formula, space group, functional, remark, result
orthorhombic AgAuIn2Bi2, "F222, No. 22", vdW-DF-C09, -, DOS within ~0.2 eV of EF 0.395 states/eV per atom
CdHgS2, Pmc21, PBEsol, without LO-TO splitting, top zone-centre optical mode 292 cm⁻¹
tetragonal Zr4PdHg, "P4/mmm, No. 123", r²SCAN, without LO-TO splitting, top zone-centre optical mode 215 cm⁻¹
monoclinic BaSbAuTe3, "P21/m, No. 11", r²SCAN, -, "computed direct gap Eg,dir 0.511 eV"